Calculated properties

At the r2SCAN+D4 level, Cu3AsS4 (Amm2) shows a calculated band gap of 0.00 eV. As measured, Cu3AsS4 (enargite, Pmn21) has a band gap of 1.3 eV.
According to r2SCAN, Zr$_{2}$Al$_{3}$ intermetallic (No. 43) has a volume of 18.6 Å³/atom.
According to PBEsol, Ta$_{2}$VMn$_{3}$ intermetallic (No. 194) has a net moment of 0.23 μB/atom.
According to optB88-vdW, CaGaAlSe$_{2}$TeS (No. 1) (remark: doubtful: it includes the strain energy of another functional's geometry) has an energy of formation of -1.13 eV/atom.